Calculations on the reaction Si-O + NH3 → Si-NH2 + H-O of one molecule with one Si-O bond in amorphous Hf2Si2O5N2 (at one 1.61 Å bond picked for a low product, with the attacked Si bonded to 3 O and 1 N, and the leaving O to 1 Si and 1 Hf at an angle of 97° to the bond) with r²SCAN+rVV10 (remark: a learned potential made the glass; other bonds change too) yield a zero-point contribution to the precursor-state energy (referenced to the gas-phase molecule and pristine glass) of 0.16 eV and a ΔZPE of reaction (vs. free molecule + bare glass) of 0.12 eV.
With r²SCAN+rVV10, we obtain for the reaction Zn-O + H2O → Zn-OH + H-O of one molecule with one Zn-O bond in vitreous ZnSnO$_{3}$ (local environment of one typical 2.06 Å bond: 4 O around the attacked Zn, 3 Zn and 1 Sn around the departing O, with angles of 86°, 109° and 118° to the bond at the latter) (remark: a learned potential made the glass; other bonds change too) a zero-point contribution to the precursor-state energy (referenced to the gas-phase molecule and pristine glass) of 0.09 eV, a zero-point correction to E$_{TS}$, with the free gas and the empty glass as reference of 0.10 eV and a ΔZPE of reaction (vs. free molecule + bare glass) of 0.13 eV.